DFT results

Task: estimate the HISS result for CaRuSn (P4/nmm).
Answer: DOS within ~0.2 eV of E$_{F}$ 0.205 states/eV per atom

Q: What does r2SCAN meta-GGA give for silicon on the titanium site in Ti$_{3}$Ni$_{4}$ (R-3) (1/12 substitution)?
A: The unit-cell parameter a is 11.07 Å, the unit-cell edge length c is 5.004 Å, the doped-site bond distance d$_{avg}$, averaged over the 10 nearest neighbours is 2.485 Å and the ΔV/V (per-atom volumes) is -1.425 %.

In experiments on Mg2P2O7 (P21/c), the refractive index is 1.602.
Q: What does HSE06+BSE give for β-Mg2P2O7 (C2/m)?
A: The refractive index at 589 nm including excitonic effects is 1.728.

Q: What does AM05 give for zinc on the aluminum site in Pt$_{3}$Al (P4/mbm) (Zn doping level: 25%)?
A: The DOS within ~0.4 eV of E$_{F}$ is 0.625 states/eV per atom.

Q: What does r2SCAN meta-GGA give for a neutral native oxygen interstitial in Ca$_{2}$AlNbO$_{6}$ (P2$_{1}$/c) (pure-element reservoirs, 40-atom supercell)?
A: The defect formation enthalpy ΔH$_{f}$ is 1.7 eV.

Q: What does DFT-LDA give for a sheet of MnPtSe$_{4}$ (C2/m) (layer count 1) (remark: not the ground state)?
A: The ionization potential (IP) is 5.5 eV.

Q: What does r2SCAN meta-GGA give for the (110) surface of IrNiO$_{4}$ (I4$_{1}$md) (6.6 Å slab) (remark: doubtful)?
A: The surface formation energy is 1.8 J m⁻².

Task: estimate the r2SCAN meta-GGA result for the (100) surface of Ti$_{4}$NiBi$_{2}$ (I4/mcm) (10.5 Å slab).
Answer: work function φ 4.3 eV

Q: What does WC give for NaSrBi (P-62m)?
A: The V/N is 33 Å³ per atom.

Q: What does r2SCAN meta-GGA give for the (101) surface of Rb$_{2}$TeCl$_{2}$Br$_{4}$ (I4/m) (6.1 Å slab)?
A: The CBM depth below vacuum is 3.7 eV.

Q: What does DFT (PBEsol) give for BaCo$_{2}$P$_{2}$O$_{8}$ (P-3)?
A: The highest spin moment of any atom is 2.418 μ_B.

Q: What does PET-OMat-S (machine-learned potential) give for Ga3Al2N2SbP2 (Cm)?
A: The v$_{t}$ (polycrystal) is 3.434 km/s and the Debye temperature from elastic constants is 436.6 K.